| Formula | Space group | Theory | Result |
|---|---|---|---|
| Ti5RuRh4 | P4/mmm, No. 123 | DFT (r2SCAN) | interband ε_2 at 3 eV 23; interband ε_2 at 5 eV 13 |
| Ti3Tc2Ag | P4/mmm, No. 123 | DFT (r2SCAN) | unscreened Drude plasma energy 4.07 eV; lowest unscreened intraband plasma energy over electric-field directions 3.91 eV; lowest plasmon energy 11.68 eV; solar energy absorption of an opaque layer 43 %; daylight transmission at 10 nm thickness 14 %; width of the hyperbolic frequency range 0.00 eV |